HSE predicts that interstitial Ir in alpha-Al2O3 (R-3c) (charge 0, spin 1/2, about C1 symmetry) (remark: this charge is never the stable one) has a spin population summed over all Al atoms of -0.01 electrons, a spin population summed over all Ir atoms of 0.76 electrons and a spin population summed over all O atoms of 0.26 electrons.
DD-PBE0 on HSE06 geometries predicts that Si on Al's site next to a vacancy of Al in wurtzite AlN (P63mc) (charge -1, spin 1/2, about C1 symmetry) has a spin population summed over all Al atoms of 0.01 electrons, a spin population summed over all N atoms of 0.99 electrons and a spin population summed over all Si atoms of 0.00 electrons.